DFT results

ωB97M-V/C-PCM//B3LYP-D4 gives the aqueous cleavage of the Si-C bond of Si(OH)3-C2H5 (a cluster model of a low-k film, as made or after a plasma) by OH⁻ (3 further explicit waters, etchant at 1 mol/L, associative path) (remark: this method missed its lab check) a complexation free energy at 25 °C (reactant complex minus separated reactants) of -5.7 kJ mol⁻¹, a Gibbs free energy change at 25 °C from the separated reactants to transition state 1 (Si-O bond-forming step) of 48.9 kJ mol⁻¹, a Gibbs free energy change for forming the intermediate adduct from the separated reactants at 25 °C of 35.3 kJ mol⁻¹, a relative free energy of TS2 at 25 °C (Si-C cleavage and H transfer, separated reactants taken as zero) of 129.6 kJ mol⁻¹ and a relative Gibbs energy of the post-reaction complex (25 °C, separated reactants as zero) of -100.7 kJ mol⁻¹.
PBE0-D3(BJ)/SMD//B3LYP-D4 predicts that H3O⁺-mediated In–O bond hydrolysis in In(OH)2(H2O)–OIn(OH)2(H2O) (In2O3 cluster model) in aqueous solution (3 extra explicit H2O, [etchant] = 1 M, hydrolysis pathway) (remark: this method missed its lab check; includes the metal's uptake of water; the metal may hold too few waters; forms with a further bridge, which can be much lower, were left out) has a complexation free energy at 25 °C (reactant complex minus separated reactants) of -72.2 kJ mol⁻¹, a ΔG‡ (In–O cleavage, 25 °C, vs. separated reactants) of -27.6 kJ mol⁻¹ and a relative Gibbs energy of the post-reaction complex (25 °C, separated reactants as zero) of -51.2 kJ mol⁻¹.
ωB97M-V/SMD//B3LYP-D4 gives Si nitride Si-N bond cleavage by OH⁻ (Si(NHSiH3)2(OH)-NHSiH3 cluster, aqueous phase) (microsolvated by 3 extra waters, 1 mol/L etchant, associative route) (remark: this method missed its lab check) a complexation free energy at 25 °C (reactant complex minus separated reactants) of -8.8 kJ mol⁻¹, a Gibbs free energy change at 25 °C from the separated reactants to transition state 1 (Si-O bond-forming step) of 46.8 kJ mol⁻¹, a ΔG(INT1, adduct) at 25 °C relative to separated reactants of 19.4 kJ mol⁻¹, a relative Gibbs energy of TS2 (hydrogen transfer, 25 °C, separated reactants as zero) of 49.9 kJ mol⁻¹, a Gibbs free energy change from the separated reactants to the second intermediate, an adduct, at 25 °C of 49.0 kJ mol⁻¹ and a relative Gibbs energy of the post-reaction complex (25 °C, separated reactants as zero) of -36.5 kJ mol⁻¹.
ωB97M-V/C-PCM//B3LYP-D4 predicts that the aqueous oxidation of the Si-Si bond of Si(OH)2-Si on an edge of a ten-atom cage cut from silicon and capped with H, as on a (100) face (a cluster model of silicon) by H2O2 (3 further explicit waters, etchant at 1 mol/L, multistep oxidation) (remark: this method missed its lab check) has a complexation free energy at 25 °C (reactant complex minus separated reactants) of 18.7 kJ mol⁻¹, a Gibbs free energy change for forming the intermediate adduct from the separated reactants at 25 °C of 79.0 kJ mol⁻¹, a G_rel of TS2 (Si–O formation, Si–Si and O–O scission, 2 × H transfer, 25 °C, zero at isolated reactants) of 85.3 kJ mol⁻¹ and a relative Gibbs energy of the post-reaction complex (25 °C, separated reactants as zero) of -504.2 kJ mol⁻¹.
PBE0-D3(BJ)/SMD//B3LYP-D4 gives the cleavage of the Si–Ge bond by aqueous F⁻ in the SiH2(GeH3)-GeH3 cluster model of SiGe (microsolvated by 3 extra waters, 1 mol/L etchant, associative route) (remark: this method missed its lab check) a complexation free energy at 25 °C (reactant complex minus separated reactants) of 34.1 kJ mol⁻¹, a Gibbs free energy change at 25 °C from the separated reactants to transition state 1 (Si-F bond-forming step) of 60.5 kJ mol⁻¹, a ΔG(INT1, adduct) at 25 °C relative to separated reactants of 52.8 kJ mol⁻¹, a ΔG(separated reactants → Int2) at 25 °C, with the bond cleaved and a new substituent on the central atom of 78.2 kJ mol⁻¹, a G(Int3) − G(separated reactants) at 25 °C (Int3: bond cleaved, new group on the centre) of 77.3 kJ mol⁻¹ and a ΔG_TS4 relative to the sum of the isolated reactants (H transfer, T = 25 °C) of 87.0 kJ mol⁻¹.
LC-ωPBE-D3(BJ)/SMD//B3LYP-D4 predicts that Si–H bond scission by NH2O⁻(aq) in the Si(OSiH3)3–H cluster representing the native oxide of Si (microsolvated by 3 extra waters, 1 mol/L etchant, associative route) (remark: this method missed its lab check) has a complexation free energy at 25 °C (reactant complex minus separated reactants) of 38.2 kJ mol⁻¹, a ΔG(INT1, adduct) at 25 °C relative to separated reactants of -7.4 kJ mol⁻¹, a G(TS2) − G(separated reactants) for the Si–O bond-forming and H-transfer step at 25 °C of 31.5 kJ mol⁻¹, a Gibbs free energy change from the separated reactants to the second intermediate, an adduct, at 25 °C of 22.4 kJ mol⁻¹, a Gibbs energy of the third transition state relative to the separated reactants (Si-H breaks and H transfer, 25 °C) of 42.7 kJ/mol and a relative Gibbs energy of the post-reaction complex (25 °C, separated reactants as zero) of -85.1 kJ mol⁻¹.
ωB97M-V/SMD//B3LYP-D4 gives the breaking of the Si–N bond by aqueous HF plus H3O⁺ in a Si(OSiH3)2(NH2)-NHSiH3 cluster representing silicon oxynitride (extra explicit H2O: 3, etchant: 1 mol/L, preassociated, mechanism: associative) (remark: this method missed its lab check) a complexation free energy at 25 °C (reactant complex minus separated reactants) of -14.0 kJ mol⁻¹, a relative Gibbs free energy of TS1 (Si-F bond forming and 2 H transfers, 25 °C, separated reactants set to zero) of -0.1 kJ mol⁻¹, a ΔG(INT1, adduct) at 25 °C relative to separated reactants of -48.8 kJ mol⁻¹, a relative Gibbs energy of TS2 (hydrogen transfer, 25 °C, separated reactants as zero) of -31.2 kJ mol⁻¹, a Gibbs free energy change from the separated reactants to the second intermediate, an adduct, at 25 °C of -56.6 kJ mol⁻¹ and a G_rel of the 3rd TS (Si-O bond-forming step, T = 25 °C, zero at separated reactants) of -43.0 kJ mol⁻¹.
r2SCAN-D4/SMD//B3LYP-D4 gives the aqueous cleavage of the Si-N bond of Si(OH)3-NHSiH3 (a cluster model of silicon nitride) by water (helped by acetic acid) (microsolvated by 3 extra waters, 1 mol/L etchant, associative route) (remark: this method missed its lab check) a complexation free energy at 25 °C (reactant complex minus separated reactants) of 5.3 kJ mol⁻¹, a Gibbs free energy change at 25 °C from the separated reactants to transition state 1 (Si-O bond-forming step) of 40.6 kJ mol⁻¹, a ΔG(INT1, adduct) at 25 °C relative to separated reactants of 18.7 kJ mol⁻¹, a Gibbs free energy change from the separated reactants to the second intermediate, an adduct, at 25 °C of 16.1 kJ mol⁻¹, a free energy at 25 °C of the third activated complex (cleavage of the Si-N bond) with the separated reactants taken as zero of 21.0 kJ mol⁻¹ and a relative Gibbs energy of the post-reaction complex (25 °C, separated reactants as zero) of -35.4 kJ mol⁻¹.
ωB97M-V/SMD//B3LYP-D4 predicts that the aqueous-phase hydrolysis of the In-P linkage by water in the In(OH)2(H2O)-PH2 cluster representing InP (model with 2 extra explicit waters, bond hydrolysis in pure water) (remark: this method missed its lab check; includes the metal's uptake of water; the metal may hold too few waters) has a complexation free energy at 25 °C (reactant complex minus separated reactants) of 0.0 kJ mol⁻¹, a Gibbs free energy change from the isolated reactants to the first transition state, which involves hydrogen transfer, at 25 °C of 95.0 kJ mol⁻¹, a ΔG(intermediate) vs. separated reactants (bond intact, no new ligand on the metal except H2O, 25 °C) of 34.8 kJ mol⁻¹, a Gibbs energy at 25 °C of the second transition state, where the indium–phosphorus bond breaks, referenced to infinitely separated reactants of 43.4 kJ mol⁻¹ and a relative Gibbs energy of the post-reaction complex (25 °C, separated reactants as zero) of 41.9 kJ mol⁻¹.
LC-ωPBE-D3(BJ)/SMD//B3LYP-D4 predicts that HF2⁻-mediated cleavage of the Si–O bond of Si(OH)2-O in cyclic Si(OH)2O(SiH2O), a molecular model of strained SiO2, in water (microsolvated by 3 extra waters, 1 mol/L etchant, associative route) (remark: this method missed its lab check) has a complexation free energy at 25 °C (reactant complex minus separated reactants) of 12.9 kJ mol⁻¹, a ΔG‡(TS1) vs. separated reactants (Si–F formation + H transfer, 25 °C) of 26.7 kJ mol⁻¹, a Gibbs free energy change for forming the intermediate adduct from the separated reactants at 25 °C of -28.1 kJ mol⁻¹, a ΔG(TS2, Si–O cleavage + H transfer) vs. separated reactants at 25 °C of -26.5 kJ mol⁻¹ and a relative Gibbs energy of the post-reaction complex (25 °C, separated reactants as zero) of -94.6 kJ mol⁻¹.
r2SCAN-D4/SMD//B3LYP-D4 predicts that the aqueous cleavage of the Si-O bond of Si(OH)3-OPO(OH)2 (a cluster model of phosphosilicate glass) by HF with H3O⁺ (extra explicit H2O: 3, etchant: 1 mol/L, preassociated, mechanism: associative) (remark: this method missed its lab check) has a complexation free energy at 25 °C (reactant complex minus separated reactants) of -4.6 kJ mol⁻¹, a relative Gibbs free energy of TS1 (Si-F bond forming and 2 H transfers, 25 °C, separated reactants set to zero) of 25.2 kJ mol⁻¹, a ΔG(INT1, adduct) at 25 °C relative to separated reactants of -21.1 kJ mol⁻¹, a relative Gibbs energy of TS2 (hydrogen transfer, 25 °C, separated reactants as zero) of -12.1 kJ mol⁻¹, a Gibbs free energy change from the separated reactants to the second intermediate, an adduct, at 25 °C of -16.2 kJ mol⁻¹ and a free energy at 25 °C of the third activated complex (cleavage of the Si-O bond) with the separated reactants taken as zero of -4.8 kJ mol⁻¹.
LC-ωPBE-D3(BJ)/SMD//B3LYP-D4 predicts that Si-O hydrolysis of Si(OSiH3)2(NH2)-OSiH3 (SiON cluster model) by H2O(l) (+3 explicit H2O, pure H2O, associative) (remark: this method missed its lab check) has a complexation free energy at 25 °C (reactant complex minus separated reactants) of 23.3 kJ mol⁻¹, a relative Gibbs free energy of TS1 (Si-O bond forming and 3 H transfers, 25 °C, separated reactants set to zero) of 79.4 kJ mol⁻¹, a Gibbs free energy change for forming the intermediate adduct from the separated reactants at 25 °C of -8.3 kJ mol⁻¹, a ΔG(TS2, Si–O cleavage + H transfer) vs. separated reactants at 25 °C of 70.4 kJ mol⁻¹ and a relative Gibbs energy of the post-reaction complex (25 °C, separated reactants as zero) of 3.8 kJ mol⁻¹.
LC-ωPBE-D3(BJ)/SMD//B3LYP-D4 predicts that the hydrolysis of the Si–H bond of the silicon cluster model SiH(SiH3)2-H in water (no further explicit waters, etchant at 1 mol/L, direct path with no adduct) (remark: this method missed its lab check) has a complexation free energy at 25 °C (reactant complex minus separated reactants) of 10.4 kJ mol⁻¹, a relative Gibbs free energy of the TS for Si–O formation, Si–H cleavage and H transfer at 25 °C (separated reactants = 0) of 184.0 kJ mol⁻¹ and a relative Gibbs energy of the post-reaction complex (25 °C, separated reactants as zero) of -25.1 kJ mol⁻¹.
ωB97M-V/C-PCM//B3LYP-D4 predicts that the attack of H3PO4(aq) that breaks the Si–N bond of Si(OH)3-NHSi(OH)3 (a cluster representing silicon nitride) (microsolvated by 3 extra waters, 1 mol/L etchant, associative route) (remark: this method missed its lab check) has a complexation free energy at 25 °C (reactant complex minus separated reactants) of 14.2 kJ mol⁻¹, a Gibbs free energy change at 25 °C from the separated reactants to transition state 1 (Si-O bond-forming step) of 27.7 kJ mol⁻¹, a Gibbs free energy change for forming the intermediate adduct from the separated reactants at 25 °C of 12.5 kJ mol⁻¹, a Gibbs energy at 25 °C of the second transition state, where the silicon–nitrogen bond breaks, referenced to infinitely separated reactants of 35.1 kJ mol⁻¹ and a relative Gibbs energy of the post-reaction complex (25 °C, separated reactants as zero) of -56.2 kJ mol⁻¹.
ωB97M-V/SMD//B3LYP-D4 predicts that Si–Ge oxidation by ClO⁻(aq) in SiGe modeled as the SiH2(GeH3)-GeH3 cluster (3 additional explicit water molecules, 1 M etchant, stepwise oxidation) (remark: this method missed its lab check) has a complexation free energy at 25 °C (reactant complex minus separated reactants) of 31.0 kJ mol⁻¹, a Gibbs free energy change at 25 °C from the separated reactants to transition state 1 (Si-O bond-forming step) of 47.6 kJ mol⁻¹, a Gibbs free energy change for forming the intermediate adduct from the separated reactants at 25 °C of 42.2 kJ mol⁻¹, a Gibbs energy of the second transition state relative to the separated reactants (Ge-O forms, Si-Ge breaks and O-Cl breaks, 25 °C) of 60.3 kJ/mol and a relative Gibbs energy of the post-reaction complex (25 °C, separated reactants as zero) of -375.4 kJ mol⁻¹.
r2SCAN-D4/SMD//B3LYP-D4 predicts that F⁻-mediated hydrolysis of the Si–O linkage in the SiO2 model compound SiF3-OSiH3 under aqueous conditions (microsolvated by 3 extra waters, 1 mol/L etchant, associative route) (remark: this method missed its lab check) has a complexation free energy at 25 °C (reactant complex minus separated reactants) of 26.9 kJ mol⁻¹, a ΔG(INT1, adduct) at 25 °C relative to separated reactants of -35.8 kJ mol⁻¹, a G(TS2) − ΣG(isolated reactants) for the Si–O bond-forming step at 25 °C of -20.1 kJ mol⁻¹, a Gibbs free energy change from the separated reactants to the second intermediate, an adduct, at 25 °C of -38.3 kJ mol⁻¹, a Gibbs free energy of the third intermediate (adduct) relative to the separated reactants at 25 °C of -9.9 kJ mol⁻¹ and a ΔG‡ of TS4 measured from the separated reactants at 25 °C (Si–F scission and H transfer) of 9.9 kJ mol⁻¹.
LC-ωPBE-D3(BJ)/SMD//B3LYP-D4 predicts that the aqueous oxidation of the Si-H bond of Si(OSiH3)3-H (a cluster model of silicon's native oxide) by HOCl (3 additional explicit water molecules, 1 M etchant, stepwise oxidation) (remark: this method missed its lab check) has a complexation free energy at 25 °C (reactant complex minus separated reactants) of 34.8 kJ mol⁻¹, a Gibbs free energy change for forming the intermediate adduct from the separated reactants at 25 °C of 76.2 kJ mol⁻¹, a Gibbs energy of the second transition state relative to the separated reactants (H-O forms, Si-H breaks and O-Cl breaks, 25 °C) of 139.7 kJ/mol and a relative Gibbs energy of the post-reaction complex (25 °C, separated reactants as zero) of -360.2 kJ mol⁻¹.
ωB97M-V/C-PCM//B3LYP-D4 predicts that the aqueous cleavage of the Si-O bond of Si(OSi(OH)3)2(OH)-OSi(OH)3 (a cluster model of SiO2) by water (3 further explicit waters, in pure water, associative path) (remark: this method missed its lab check) has a complexation free energy at 25 °C (reactant complex minus separated reactants) of 4.6 kJ mol⁻¹, a Gibbs free energy change for forming the intermediate adduct from the separated reactants at 25 °C of 78.0 kJ mol⁻¹, a ΔG(TS2, Si–O cleavage + H transfer) vs. separated reactants at 25 °C of 84.3 kJ mol⁻¹ and a relative Gibbs energy of the post-reaction complex (25 °C, separated reactants as zero) of 24.3 kJ mol⁻¹.
r2SCAN-D4/SMD//B3LYP-D4 predicts that Si–C bond cleavage in Si(OH)2F-CH2SiH3 (SiC or SiCO cluster model) via acid hydrolysis with H3O⁺ in water (extra explicit H2O: 3, etchant: 1 mol/L, pathway: direct, no adduct) (remark: this method missed its lab check; probably too high, as the hydronium must stay beside the bond) has a complexation free energy at 25 °C (reactant complex minus separated reactants) of 25.7 kJ mol⁻¹, a Gibbs free energy change from the isolated reactants to the first transition state, which involves hydrogen transfer, at 25 °C of 155.4 kJ mol⁻¹, a Gibbs free energy of the intermediate (bond intact) relative to the separated reactants at 25 °C of 149.6 kJ mol⁻¹ and a relative Gibbs energy of the post-reaction complex (25 °C, separated reactants as zero) of -39.4 kJ mol⁻¹.
LC-ωPBE-D3(BJ)/SMD//B3LYP-D4 gives the reaction of the HF2⁻ anion with Si(OH)3–OSi(OH)3 (model compound for SiO2) that cleaves the Si–O linkage in water (1 further explicit water, etchant at 1 mol/L, associative path) (remark: this method missed its lab check; with so few waters the separated reactants lie too high, so the etchant seems too reactive) a complexation free energy at 25 °C (reactant complex minus separated reactants) of -2.8 kJ mol⁻¹, a Gibbs free energy change at 25 °C from the separated reactants to transition state 1 (Si-F bond-forming step) of 35.3 kJ mol⁻¹, a Gibbs free energy change for forming the intermediate adduct from the separated reactants at 25 °C of 22.0 kJ mol⁻¹, a ΔG(TS2, Si–O cleavage + H transfer) vs. separated reactants at 25 °C of 36.5 kJ mol⁻¹ and a relative Gibbs energy of the post-reaction complex (25 °C, separated reactants as zero) of 7.0 kJ mol⁻¹.
ωB97M-V/SMD//B3LYP-D4 gives the aqueous cleavage of the Si-H bond of Si(OSiH3)3-H (a cluster model of silicon's native oxide) by water (helped by HF) (microsolvated by 3 extra waters, 1 mol/L etchant, associative route) (remark: this method missed its lab check) a complexation free energy at 25 °C (reactant complex minus separated reactants) of 37.0 kJ mol⁻¹, a relative Gibbs free energy of TS1 (Si-O bond forming and 2 H transfers, 25 °C, separated reactants set to zero) of 99.4 kJ mol⁻¹, a Gibbs free energy change for forming the intermediate adduct from the separated reactants at 25 °C of 93.2 kJ mol⁻¹, a free energy of the second transition state (Si–H bond breaking with 2 hydrogen transfers) with respect to the isolated reactants at 25 °C of 114.8 kJ mol⁻¹ and a relative Gibbs energy of the post-reaction complex (25 °C, separated reactants as zero) of -53.7 kJ mol⁻¹.
ωB97M-V/C-PCM//B3LYP-D4 predicts that Si–H bond cleavage in SiF3-H by HF in aqueous solution (microsolvated by 3 extra waters, 1 mol/L etchant, associative route) (remark: this method missed its lab check) has a complexation free energy at 25 °C (reactant complex minus separated reactants) of 29.2 kJ mol⁻¹, a ΔG(INT1, adduct) at 25 °C relative to separated reactants of 14.0 kJ mol⁻¹, a G(TS2) − ΣG(isolated reactants) for the Si–O bond-forming step at 25 °C of 46.5 kJ mol⁻¹, a Gibbs free energy change from the separated reactants to the second intermediate, an adduct, at 25 °C of 37.4 kJ mol⁻¹, a Gibbs energy of the third transition state relative to the separated reactants (Si-H breaks and H transfer, 25 °C) of 60.7 kJ/mol and a relative Gibbs energy of the post-reaction complex (25 °C, separated reactants as zero) of -73.2 kJ mol⁻¹.
r2SCAN-D4/SMD//B3LYP-D4 gives Ta2O5 etching in water (cluster TaO(OH)2-OTaO(OH)2, Ta-O bond broken by 2 HF) (via initial addition of the incoming ligand to the metal, 1 M etchant as a preformed complex, 3 added explicit waters) (remark: this method missed its lab check; includes the metal's uptake of water; the metal may hold too few waters; forms with a further bridge, which can be much lower, were left out) a complexation free energy at 25 °C (reactant complex minus separated reactants) of -83.5 kJ mol⁻¹, a ΔG‡(TS1) vs. separated reactants (Ta–F formation + H transfer, 25 °C) of -69.1 kJ mol⁻¹, a Gibbs energy change at 25 °C from the separated reactants to the first intermediate (bond uncleaved, metal bearing a new group other than water) of -132.6 kJ mol⁻¹, a G(TS2) − ΣG(isolated reactants) for the Ta–F bond-forming step at 25 °C of -85.7 kJ mol⁻¹, a Gibbs free energy change at 25 °C from the separated reactants to the second intermediate, with the bond intact and a new non-water ligand on the metal center of -101.2 kJ mol⁻¹ and a ΔG(separated reactants → Int3, 25 °C) with the bond unbroken and a new metal-bound group other than H₂O of -169.0 kJ mol⁻¹.
ωB97M-V/SMD//B3LYP-D4 gives the aqueous cleavage of the Ga-N bond of [Ga(OH)3-NH2]⁻ (a cluster model of GaN in an alkali) by OH⁻ (3 further explicit waters, etchant at 1 mol/L, hydrolysis) (remark: this method missed its lab check; continuum solvation is poor at so high a charge; includes the metal's uptake of water; the metal may hold too few waters) a complexation free energy at 25 °C (reactant complex minus separated reactants) of 7.3 kJ mol⁻¹, a ΔG‡ (Ga–N cleavage, 25 °C, vs. separated reactants) of 14.2 kJ mol⁻¹ and a relative Gibbs energy of the post-reaction complex (25 °C, separated reactants as zero) of -1.3 kJ mol⁻¹.